Calculations on Hf4Ta4GeSi8As3SeS3 (P4mm) with DFT-r2SCAN yield a bulk modulus of 145 GPa.

With DFT-r2SCAN, we obtain for BaCoN (P4/mmm) a bulk modulus of 81 GPa.

Calculations on BaCoO2 (P3121) with r2SCAN+U yield a bulk modulus of 91 GPa.

Calculations on Ca11CdW2O12F12 (P1) with r2SCAN+rVV10 yield a bulk modulus of 106 GPa.

With DFT-r2SCAN, we obtain for Tl2Ga2Se3S (C2/c) a bulk modulus of 24 GPa.

With DFT-r2SCAN, we obtain for Zn19Hf20N40 (Cm) a bulk modulus of 180 GPa.

With r2SCAN+U, we obtain for Mn3Si2O(PO4)6 (R-3) a bulk modulus of 69 GPa.

Calculations on SrPb2S3 (Immm) with r2SCAN+rVV10 yield a bulk modulus of 59 GPa.